Calculated properties

| crystal | space group | system | method | remark | result |
|---|---|---|---|---|---|
| rhombohedral LiNaNbO6Ta | R3, No. 146 | - | PBE | doubtful | hole conductivity effective mass (directional harmonic mean) 3.073 m0 |
| trigonal AlGaP2 | P3m1, No. 156 | - | MS2 | - | hole conductivity effective mass (directional harmonic mean) 0.349 m0 |
| orthorhombic MoO3 | - | +3.6% shear deformation between [010] and [100] | rev-vdW-DF2 | - | hole conductivity effective mass (directional harmonic mean) 1.656 m0; strain energy 2.016 meV atom⁻¹; stress in shear 1.390 GPa |
| monoclinic AlO6Y3 | Cm, No. 8 | - | PBE | - | hole conductivity effective mass (directional harmonic mean) 2.703 m0 |